Computed values

Crystal  Space group  System  Method  Remark  Ir-O bond length (most elongated bond of this type) under a shear strain of 17.5% [angstrom]  Ir-O bond length (most elongated bond of this type) under a shear strain of 21% [angstrom]  Ir-O bond length (most elongated bond of this type) under a shear strain of 24.5% [angstrom]  Ir-O bond length (most elongated bond of this type) under a shear strain of 28% [angstrom]  Ir-O bond length (most elongated bond of this type) under a shear strain of 31.5% [angstrom]  Ir-O bond length (most elongated bond of this type) under a shear strain of 35% [angstrom]
IrO2 (iridium dioxide)  P4_2/mnm  rutile-type structure, shear on (010) along [001], other stresses relaxed  r²SCAN  run without spin, though a magnetic state lies lower at the highest stress  2.045  2.061  2.079  2.097  2.118  2.139